DFT results

InGaZnO4 with an amorphous structure, Ga atom (bonded to 4 O; 2.59 Å from the defect) at an O vacancy (charge +2; the missing O was bonded to 1 Ga and 2 Zn; nearest metals Zn at 2.0 Å, Zn at 2.0 Å, Ga at 2.6 Å, Ga at 2.9 Å and In at 3.7 Å)
functional: LAK on r²SCAN geometries
remark: such values missed their lab check; a learned potential made the glass; includes a lasting rearrangement of the glass
⁷¹Ga C_Q: 12.6 MHz